LuO2 [C2/m], Ti substituting for Lu, 1 in 8
functional: r2SCAN+rVV10
total spin magnetic moment of the cell: 1 μ_B
largest single-site spin moment (m$_{max}$): 0.247 μ_B

V2Ru [P-3m1], (10-11) surface, 10.7 Å film
functional: DFT-PBEsol
mean density of states in a window of roughly ±0.2 eV centred on E$_F$: 0.944 states/eV per atom

K2CuVS4 [Fddd], (100) surface, 5.3 Å film
functional: DFT-r2SCAN
magnetic moment: 0.12 μ_B/atom

Ba2Mg2Sb2O [P63/mmc], neutral Ba vacancy (6-fold site), 42-atom cell, from the pure elements
functional: vdW-DF2
remark: doubtful: it includes the strain energy of another functional's geometry
ΔE$_f$: 4.30 eV

Heusler AlCo$_2$Ta, point defect Nb$_\text{Al}$, 1 in 8
functional: DFT-r2SCAN
mean density of states in a window of roughly ±0.4 eV centred on E$_F$: 0.281 states/eV per atom
spin polarization near the Fermi level: 95.73 %
total spin magnetic moment of the cell: 18 μ_B
largest single-site spin moment (m$_{max}$): 1.346 μ_B

Zn$_4$PtBa [Pmma], point defect V$_\text{Zn}^{0}$ (site 2 of 3), 24-atom cell
functional: DFT-PBEsol
mean density of states in a window of roughly ±0.4 eV centred on E$_F$: 0.464 states/eV per atom

InCoSb [F-43m], neutral In-on-Co antisite, 24-atom cell, from the pure elements
functional: DFT-r2SCAN
ΔE$_f$: 1.16 eV

Sr2Ga3Al [P-6m2], neutral Al vacancy, 24-atom cell
functional: DFT-r2SCAN
mean density of states in a window of roughly ±0.4 eV centred on E$_F$: 0.427 states/eV per atom